Simulation summary

Within PBEsol, Pd3Ru2PtSi3 (Amm2) is found to have an average bond length from Pt to its 4 closest atoms of 2.451 angstrom.